Calculated properties

* reaction Rh(EtCp)* + O* → Rh(cyclo[C(CHCH3)CHCHCHCH])* + OH* on Rh(111): harmonic transition-state theory on optB88-vdW//rev-vdW-DF2 (remark: the same calculation in rev-vdW-DF2 missed its lab check on barriers; the barrier may be too low, as DFT didn't follow the whole path) log10 of the forward rate constant in s⁻¹ (200 °C, per site at unit coverages) 2.8, log10 of the forward rate constant in s⁻¹ (300 °C, per site at unit coverages) 4.6, log10 of the forward rate constant in s⁻¹ (400 °C, per site at unit coverages) 5.8, log10 of the backward rate constant in s⁻¹ (300 °C, per site at unit coverages) 6.3
* In-Ga-Zn oxide (amorphous, 3:1:1 metal atomic ratio), O atom (bonded to 2 In, 1 Ga and 1 Zn; 3.69 Å from the defect) at interstitial H (charge -1; as a hydroxyl; nearest metals Zn at 2.3 Å, Zn at 2.4 Å, Ga at 2.5 Å, Ga at 2.6 Å and In at 2.6 Å): LAK on r2SCAN geometries (remark: such values missed their lab check; a learned potential made the glass; it may ionize in a larger cell; metals trap two of the electrons, and in HSE06 such forms are almost never as stable as charge +1) quadrupole coupling C_Q of ¹⁷O 3.01 MHz
* the gas-phase dissociative ionization e⁻ + ZnEt(iPr) → Zn(iPr) + C2H5⁺ + 2 e⁻: PBE0-D3(BJ)//ωB97X-D3(BJ) (remark: not checked against measurements) thermochemical threshold energy at 0 K 10.75 eV
* InGaZnO4 with an amorphous structure, Ga atom (bonded to 5 O; 3.56 Å from the defect) at an O vacancy holding two H (charge 0; as two H on metals; the missing O was bonded to 2 In and 1 Ga; nearest metals In at 2.0 Å, Ga at 2.0 Å, In at 2.9 Å, Ga at 3.6 Å and Ga at 3.9 Å): LAK on r2SCAN geometries (remark: such values missed their lab check; a learned potential made the glass; includes a lasting rearrangement of the glass; the sign means little, as η is near 1) quadrupole coupling C_Q of ⁷¹Ga -20.5 MHz
* cadmium–tin neutral-atom pair in isolation, lowest electronic state found, head-on collision, by centre-of-mass energy: scalar-relativistic MP2 (remark: not checked against measurements) distance of closest approach (at 1 eV) 2.208 Å, distance of closest approach (at 3 eV) 2.019 Å, distance of closest approach (at 10 eV) 1.761 Å, distance of closest approach (at 30 eV) 1.510 Å, distance of closest approach (at 100 eV) 1.235 Å, distance of closest approach (at 300 eV) 0.981 Å
* wurtzite aluminium nitride (No. 186), Zn_{Al}, in its lowest form at each charge: hybrid DFT (HSE06) (remark: not checked against measurements) lowest principal value of the elastic dipole (positive if it expands the crystal) (charge 0) 2.5 eV, middle principal value of the elastic dipole (positive if it expands the crystal) (charge 0) 7.3 eV, highest principal value of the elastic dipole (positive if it expands the crystal) (charge 0) 7.3 eV
* an isolated pair of neutral Ti and Sn atoms, lowest electronic state found, spin-unrestricted: scalar-relativistic Hartree-Fock (remark: unlike r2SCAN's) net number of unpaired spins (0.4 Å apart) 2, net number of unpaired spins (0.45 Å apart) 2, net number of unpaired spins (0.5 Å apart) 4, net number of unpaired spins (1.1 Å apart) 4, net number of unpaired spins (1.2 Å apart) 6, net number of unpaired spins (1.8 Å apart) 4
* a single Mo adatom on W(110) with Ni in a quarter of its top layer: RPBE (remark: the same calculation in r2SCAN+rVV10 missed its lab check on metal adatoms; the added element's arrangement is assumed) adsorption energy from the free atom (negative if bound) -5.102 eV
* an O vacancy near the interface of monoclinic HfO2(001) on amorphous SiO2, 0.6 Å into the amorphous SiO2 from interface 1, total charge 0, reaction: the O vacancy + H2 → 2 H on its cations: RPBE (remark: one path at one site in one model; not checked against measurements) energy of the initial state relative to the neutral site alone and H2 in the gas 2.19 eV, energy of the transition state relative to the neutral site alone and H2 in the gas 2.48 eV, energy of the final state relative to the neutral site alone and H2 in the gas 0.71 eV
* HfC (hafnium(IV) carbide) (No. 225), H_{i} diffusion, no tunneling: r2SCAN + harmonic transition-state theory (remark: not checked against measurements; most of the impurity would be trapped at vacancies, so a measured diffusivity would be lower) log10 of the diffusivity in m²/s (100 °C) -15.1, log10 of the diffusivity in m²/s (400 °C) -11.5, log10 of the diffusivity in m²/s (800 °C) -9.7, activation energy of diffusion (Arrhenius slope at 400 °C) 0.62 eV, log10 of the diffusion prefactor D0 in m²/s (400 °C) -6.9
* bare NiSi(010), in the setting Pnma, whose b is the shortest axis, Br atom (bonded to Si of the surface) of reacted SiBr4 (split into Br3Si (on Ni and Si) and Br (on Si)), coverage 0.89 per nm²: r2SCAN on r2SCAN+rVV10 geometries (remark: the thin slab distorts; the surface is metastable, as it has a lower form; other products may be lower) Bader charge of Br (ground state) -0.67 e, Bader charge of Br (with the core hole, counting its charge) -0.04 e, adsorbate's gain of Bader electrons with the core hole (which overstates the charge transfer) 0.47
* Al(dmap)(CH3)2 adsorbed on Cu(111), dmap: 1-dimethylamino-2-propoxide: r2SCAN+rVV10//rev-vdW-DF2 (remark: the same calculation in rev-vdW-DF2 missed its lab check on binding energies) harmonic free energy of adsorption at 10 Pa (200 °C) 0.13 eV, harmonic free energy of adsorption at 10 Pa (300 °C) 0.41 eV, harmonic free energy of adsorption at 10 Pa (400 °C) 0.68 eV
* amorphous Al2O3 with 7.2 OH per nm², reaction Mo(cht)(CO)3 → Mo(cht)(CO)2* + CO (Mo(cht)(CO)3 = tricarbonyl(cycloheptatriene)molybdenum) at a full inhibitor layer of acetic acid (bound by AcOH + OH* → C2H3O2* + H2O; 5.4 per nm²), 1.11 nm² cell: HSE06-D3(BJ)//r2SCAN+rVV10 (remark: not checked against measurements; a surface atom is drawn up, over an unknown barrier; from a constrained structure, not a true saddle; one patch of a glass that a learned potential made; the reference layer relaxed to a lower form; the slab has a lower form) transition-state energy (relative to the separated reactants) 3.21 eV, activation barrier (from the adsorbed state) 3.93 eV, shift of the transition-state energy by the inhibitor (inhibited less uninhibited surface, each at its best site) 2.94 eV
* w-Al0.67Sc0.33N:Ga with Ga at 8.33% of cation sites, (0001) film at -2% biaxial strain, one quasi-random Al28Sc16Ga4N48 cell: r2SCAN+rVV10 mean Born effective charge of Al (perpendicular to c) 2.63 e, mean Born effective charge of Al (along c) 2.73 e, mean Born effective charge of Sc (perpendicular to c) 3.03 e, mean Born effective charge of Sc (along c) 3.17 e, mean Born effective charge of Ga (perpendicular to c) 2.63 e, mean Born effective charge of Ga (along c) 2.82 e
* SiBrI2 adsorbed on Si-terminated Mo3Si(110): RPBE//rev-vdW-DF2 (remark: the same calculation in rev-vdW-DF2 missed its lab check) formation energy (against HBr(g), SiH4(g), HI(g) and H2(g)) -2.93 eV
* one F atom adsorbed on clean p(2×2)-reconstructed Si(100) with asymmetric dimers: rev-vdW-DF2 (remark: the same calculation in r2SCAN+rVV10 missed its lab check on barriers) hopping diffusion barrier in the easiest direction 1.611 eV
* gaseous IrCl2Br2⁻, triplet, anion of: dibromodichloroiridium: ωB97X-D3(BJ) Hirshfeld charge on the Ir atom 0.15 e, Hirshfeld charge on each Cl atom -0.29 e, Hirshfeld charge on each Br atom -0.28 e, Hirshfeld spin population on the Ir atom 1.51, Hirshfeld spin population on each Cl atom 0.12, Hirshfeld spin population on each Br atom 0.13
* atomic H adsorbed on hydroxylated rutile SnO2(110), with 4.7 terminal OH and 4.7 bridging OH per nm², coverage 0.78 per nm²: r2SCAN+rVV10 (remark: a self-trapped state could be lower; the gap nearly closes, so it's sensitive to the cell and method; a bond of the surface opens) nonlocal dispersion term of the adsorption energy -0.01 eV, zero-point energy change on adsorption 0.31 eV, highest harmonic wavenumber of the adsorbate 3623 cm-1
* fluorine-doped silicate glass (SiOF) with 7 at% F (Si36F8O68 supercell), reaction Si-F + HCl → Si-Cl + HF of one molecule with one Si-F bond, at one 1.58 Å bond picked as typical, with the attacked Si bonded to F at 1.58, O at 1.60, O at 1.60 and O at 1.63 Å, and the leaving F to 1 Si: r2SCAN+rVV10 (remark: not checked against measurements; the glass is a bond-switching model) energy of the molecule beside the bond before it reacts (relative to the free gas and the empty glass) -0.27 eV
* single Al atom on defective monolayer h-BN (divacancy, free-standing), where it lands: r2SCAN+rVV10 (remark: this method missed its lab check) distance from the sheet's mid-plane 0.01 Å
* zincite (zinc monoxide), Hf_{Zn}, in its lowest form at each charge: DD-r2SCAN (remark: not checked against measurements) relaxation volume (charge +2, Fermi level at the valence band top) 11.8 Å³, relaxation volume (charge +2, Fermi level at the conduction band bottom) 16.8 Å³, slope of the formation energy with tensile biaxial strain in the (001) plane (charge +2, Fermi level at the valence band top) -198 meV/%, slope of the formation energy with tensile strain under uniaxial stress along [100] (charge +2, Fermi level at the valence band top) -54 meV/%
* InP:C (F-43m, [C] = 1.2×10²¹ cm⁻³, 6.25% of the P sublattice), periodic array of neutral dopants, at the undoped r2SCAN+rVV10 lattice, no spin-orbit coupling: DFT (r2SCAN) (remark: not checked against measurements) Fermi level below the valence band edge (undoped host with as many holes in jellium) 0.271 eV
* thermal ALD of NiSi2 on Si-terminated NiSi2(111) from NiCp(NO), then SiHCl3, then H2, doses: 10 Pa for 2 s then 100 Pa for 10 s then 100 Pa for 10 s, with 5 s purges: a mean-field microkinetic model on rev-vdW-DF2 (worse than guessing on published processes) (remark: this model missed its lab check; growth from the precursor alone may be false; the model has no sink for the precursor's carbon, so any that stays limits growth; some by-products' volatility is assumed; saturation is unsure, as dense layers rebuild the surface; no growth of NiSi2, with solid SiO2 favoured; that may be false, as this functional puts deposition too far uphill) net Ni growth per cycle (300 °C) 0.00 atoms/nm², net Si growth per cycle (300 °C) 0.00 atoms/nm², net Ni growth per cycle (400 °C) 0.025 atoms/nm², net Si growth per cycle (400 °C) 0.024 atoms/nm²
* GaAs (P63mc), prismatic stacking fault on (11-20), with a shift of 1/2[1-101]: PBEsol on r2SCAN geometries (remark: not checked against measurements) fault energy 409 mJ/m²
* cubic indium monoarsenide (No. 216), Li_{In}, charge -2, no free-carrier scattering, 1e20 defects/cm³: PBEsol (partly with r2SCAN force constants) + T-matrix and Boltzmann transport (remark: the same calculation in r2SCAN missed its lab check on dopants that give free carriers; the change in the bonds probably reaches beyond the atoms calculated; the host's gap nearly or wholly closes in this functional) lattice thermal conductivity at 300 K (with only the defect's mass change) 16.2 W/(m K)
* gas-phase dissociative electron attachment e⁻ + V(OiPr)2 → V(OiPr) + OiPr⁻: ωB97M-V//ωB97X-D3(BJ) (remark: not checked against measurements) thermochemical threshold energy at 0 K 3.08 eV
* sublimation Cu2(C10H19N2)2(s) → Cu2(C10H19N2)2(g) (C10H19N2 has SMILES CC(C)(C)N=C1CCC(C)(C)[N-]1), molecular crystal, space group P21/c, 2 formula units per primitive cell: r2SCAN-D4//rev-vdW-DF2 (remark: the same calculation in rev-vdW-DF2 missed its lab check on differences between like compounds) static sublimation energy (no vibrations) 142.7 kJ/mol, sublimation enthalpy at 298 K 139.8 kJ/mol, D4 dispersion part of the static sublimation energy 97.2 kJ/mol
* Ir (iridium) (No. 225), freestanding 0.68 nm (110) film, 5 atomic layers, with 9.5 N atoms/nm² adsorbed in an ordered layer on the top face: PBEsol on rescaled r2SCAN geometries density of states at the Fermi level (per atom of the conductor) 1.44 states/(eV atom)
* scandium–lutetium neutral-atom pair in isolation, lowest electronic state found, classical scattering by the repulsive part of the potential, by centre-of-mass energy: scalar-relativistic LDA (remark: not checked against measurements) momentum-transfer cross section (at 100 eV) 4.05 Å², momentum-transfer cross section (at 300 eV) 2.55 Å², momentum-transfer cross section (at 1000 eV) 1.42 Å², momentum-transfer cross section (at 3000 eV) 0.752 Å²
* the third transition state in the aqueous cleavage of the Hf-O bond of Hf(OH)3-OHf(OH)3 (a cluster model of HfO2) by F⁻, no further explicit waters, etchant at 1 mol/L, a path on which the metal first binds the new group; at this point: Hf-O breaks: B3LYP-D4/C-PCM Hf-O distance (bond to the leaving group) 3.357 Å, magnitude of the imaginary frequency 78 cm-1
* In-Ga-Zn oxide (amorphous, 1:1:2 metal atomic ratio), Ga atom (bonded to 4 O; 3.84 Å from the defect) at an O vacancy (charge +2; the missing O was bonded to 2 In and 2 Zn; nearest metals Zn at 1.7 Å, In at 2.6 Å, Ga at 3.0 Å, Zn at 3.1 Å and Zn at 3.2 Å): DFT (r2SCAN) (remark: such values missed their lab check; a learned potential made the glass; includes a lasting rearrangement of the glass) quadrupole coupling C_Q of ⁷¹Ga -23.3 MHz, field-gradient asymmetry η 0.65
* cubic yttrium sesquioxide, Vac_{O}, charge -1, spin 1/2, about C1 symmetry, nucleus: Y with 5 O at 2.25 to 2.37 Å, with the most spin: hybrid DFT (HSE06) net spin on the atom (in its Voronoi cell) 0.263 electrons, net s spin on the atom (in its PAW sphere) 0.007 electrons, net p spin on the atom (in its PAW sphere) 0.040 electrons, net d spin on the atom (in its PAW sphere) 0.122 electrons, net f spin on the atom (in its PAW sphere) 0.002 electrons